compound & symmetry & theory & calculated least direct gap [eV] \\
\hline
K2S3 & Cmc21 & HSE & 2.41 \\